First-principles data

Formula	Space group	Theory	Result
Cs2CdV2O6Cl2	Cm	r2SCAN	average QTAIM atomic volume of Cs 36.1 Å³; average QTAIM atomic volume of Cd 16.0 Å³; average QTAIM atomic volume of V 7.8 Å³; average QTAIM atomic volume of O 18.0 Å³; average QTAIM atomic volume of Cl 31.9 Å³
trigonal SrRhNpO₆	P3̄1c	r2SCAN	average QTAIM atomic volume of Sr 17.8 Å³; average QTAIM atomic volume of Rh 11.6 Å³; average QTAIM atomic volume of Np 13.4 Å³; average QTAIM atomic volume of O 15.0 Å³
monoclinic C₁₀H₂₄N₂NiO₆	C2	r²SCAN+rVV10	average QTAIM atomic volume of N 12.2 Å³; average QTAIM atomic volume of H 5.7 Å³; average QTAIM atomic volume of Ni 9.0 Å³; average QTAIM atomic volume of C 7.7 Å³; average QTAIM atomic volume of O 17.0 Å³
monoclinic Ba₃Ta₂Se₉	P2₁/c	r²SCAN+rVV10	average QTAIM atomic volume of Ba 27.5 Å³; average QTAIM atomic volume of Ta 13.6 Å³; average QTAIM atomic volume of Se 32.1 Å³
monoclinic TeSO₄	C2/c	r²SCAN+rVV10	average QTAIM atomic volume of Te 19.2 Å³; average QTAIM atomic volume of S 13.5 Å³; average QTAIM atomic volume of O 17.3 Å³
orthorhombic LiTi₃N₄	Cmmm	r2SCAN	average QTAIM atomic volume of Li 2.7 Å³; average QTAIM atomic volume of Ti 7.4 Å³; average QTAIM atomic volume of N 12.3 Å³
monoclinic K₂MnCr₂Te₆	C2/m	r²SCAN+rVV10	average QTAIM atomic volume of K 23.3 Å³; average QTAIM atomic volume of Mn 12.5 Å³; average QTAIM atomic volume of Cr 12.3 Å³; average QTAIM atomic volume of Te 41.7 Å³
Ta2Pd9Au	P4/mmm	r2SCAN	average QTAIM atomic volume of Ta 12.8 Å³; average QTAIM atomic volume of Pd 15.6 Å³; average QTAIM atomic volume of Au 18.0 Å³
YInBi	I4/mmm	r²SCAN+rVV10	average QTAIM atomic volume of Y 17.7 Å³; average QTAIM atomic volume of In 26.0 Å³; average QTAIM atomic volume of Bi 40.6 Å³
tetragonal Li₂ZnSiSe₄	I4̄	r2SCAN	average QTAIM atomic volume of Li 3.9 Å³; average QTAIM atomic volume of Zn 14.8 Å³; average QTAIM atomic volume of Si 8.4 Å³; average QTAIM atomic volume of Se 37.7 Å³
triclinic PbMnPuO₅	P1̄	r²SCAN+U	average QTAIM atomic volume of Pb 24.0 Å³; average QTAIM atomic volume of Mn 11.9 Å³; average QTAIM atomic volume of Pu 14.2 Å³; average QTAIM atomic volume of O 15.1 Å³
triclinic C₂₃H₂₇BrO₄	P1	r²SCAN+rVV10	average QTAIM atomic volume of C 8.8 Å³; average QTAIM atomic volume of H 6.7 Å³; average QTAIM atomic volume of O 16.5 Å³; average QTAIM atomic volume of Br 37.9 Å³
monoclinic Tl₃YbS₃	P2₁/m	r²SCAN+rVV10	average QTAIM atomic volume of Tl 32.6 Å³; average QTAIM atomic volume of Yb 14.4 Å³; average QTAIM atomic volume of S 27.2 Å³
LiSr2Pt2Al	Ibam	r2SCAN	average QTAIM atomic volume of Li 3.6 Å³; average QTAIM atomic volume of Sr 20.9 Å³; average QTAIM atomic volume of Pt 42.5 Å³; average QTAIM atomic volume of Al 8.3 Å³
orthorhombic ScPaS₃	Cmcm	r2SCAN	average QTAIM atomic volume of Sc 10.2 Å³; average QTAIM atomic volume of Pa 20.1 Å³; average QTAIM atomic volume of S 24.8 Å³
tetragonal Mg₉InBi₂	P4/mmm	r2SCAN	average QTAIM atomic volume of Mg 12.4 Å³; average QTAIM atomic volume of In 59.3 Å³; average QTAIM atomic volume of Bi 54.2 Å³
Ba2Ag3ZnAl4	P-4m2	r2SCAN	average QTAIM atomic volume of Ba 26.6 Å³; average QTAIM atomic volume of Ag 29.6 Å³; average QTAIM atomic volume of Zn 22.9 Å³; average QTAIM atomic volume of Al 17.4 Å³
NaH4F5	I41/a	r2SCAN	average QTAIM atomic volume of Na 8.6 Å³; average QTAIM atomic volume of H 0.9 Å³; average QTAIM atomic volume of F 17.0 Å³
tetragonal VCuAu₂	P4/mmm	r2SCAN	average QTAIM atomic volume of V 11.0 Å³; average QTAIM atomic volume of Cu 11.2 Å³; average QTAIM atomic volume of Au 19.4 Å³
monoclinic CaPbI₄	C2/m	r²SCAN+rVV10	average QTAIM atomic volume of Ca 14.7 Å³; average QTAIM atomic volume of Pb 26.6 Å³; average QTAIM atomic volume of I 51.3 Å³
CaScMg4	C2/m	r2SCAN	average QTAIM atomic volume of Ca 17.3 Å³; average QTAIM atomic volume of Sc 20.2 Å³; average QTAIM atomic volume of Mg 28.8 Å³
rhombohedral Pt₃Ge₄	R3̄m	r2SCAN	average QTAIM atomic volume of Pt 20.8 Å³; average QTAIM atomic volume of Ge 15.3 Å³
trigonal ordered Zr₀.₂₅Ti₀.₇₅Zn₂	P3m1	r2SCAN	average QTAIM atomic volume of Zr 16.0 Å³; average QTAIM atomic volume of Ti 13.1 Å³; average QTAIM atomic volume of Zn 15.9 Å³
orthorhombic MnCo₅Ga₆	Immm	r2SCAN	average QTAIM atomic volume of Mn 11.3 Å³; average QTAIM atomic volume of Co 12.2 Å³; average QTAIM atomic volume of Ga 12.0 Å³
Sc6Rh5In	Immm	r2SCAN	average QTAIM atomic volume of Sc 10.5 Å³; average QTAIM atomic volume of Rh 24.5 Å³; average QTAIM atomic volume of In 24.0 Å³
monoclinic La₄Rh₂Au₅	P2/m	r2SCAN	average QTAIM atomic volume of La 21.4 Å³; average QTAIM atomic volume of Rh 21.9 Å³; average QTAIM atomic volume of Au 27.5 Å³
perovskite SrOsO₃	Pnma	r2SCAN	average QTAIM atomic volume of Sr 15.2 Å³; average QTAIM atomic volume of Os 11.6 Å³; average QTAIM atomic volume of O 11.6 Å³
orthorhombic CaMg₁₄CrO₁₆	Pmmm	r²SCAN+U	average QTAIM atomic volume of Ca 9.7 Å³; average QTAIM atomic volume of Mg 4.6 Å³; average QTAIM atomic volume of Cr 9.2 Å³; average QTAIM atomic volume of O 14.3 Å³
cubic CaNi₄Cu	F4̄3m	r2SCAN	average QTAIM atomic volume of Ca 11.2 Å³; average QTAIM atomic volume of Ni 13.4 Å³; average QTAIM atomic volume of Cu 14.4 Å³
rhombohedral Rb₂Sr(SeO₄)₂	R3̄m	r2SCAN	average QTAIM atomic volume of Rb 23.2 Å³; average QTAIM atomic volume of Sr 17.9 Å³; average QTAIM atomic volume of Se 8.1 Å³; average QTAIM atomic volume of O 16.3 Å³
triclinic C₅H₉CuNO₅	P1̄	r²SCAN+rVV10	average QTAIM atomic volume of N 11.4 Å³; average QTAIM atomic volume of H 6.0 Å³; average QTAIM atomic volume of Cu 9.2 Å³; average QTAIM atomic volume of C 7.4 Å³; average QTAIM atomic volume of O 15.4 Å³
CaBiSc2O6	R3	r2SCAN	average QTAIM atomic volume of Ca 12.1 Å³; average QTAIM atomic volume of Bi 16.4 Å³; average QTAIM atomic volume of Sc 8.5 Å³; average QTAIM atomic volume of O 14.3 Å³